Computed values

thallium cobalt trichloride [Pnma, orthorhombic], transition: Néel; r²SCAN+U+rVV10 fit to orders, mean field; mean-field Néel temperature T_N from energy mapping: 300 K
silver niobium selenide Ag3NbSe4 [I-42m, tetragonal]; r²SCAN+rVV10; net magnetic moment μ: 0.00 μB per atom